Computed values

Crystal; Space group; System; Method; Result
Ba₄TiSb₄; P4₂/nmc; H interstitial defect; HSE06 hybrid DFT; "ε(0/1+) − Ev 0.62 eV; Ec − ε(0/1+) 0.46 eV; ε(1-/0) − Ev 0.92 eV; Ec − ε(1-/0) 0.16 eV"
double perovskite Sr₂LuIrO₆; -; (010) facet, terminated by O over O; r2SCAN meta-GGA; mean in-plane tensile surface stress -0.2 N/m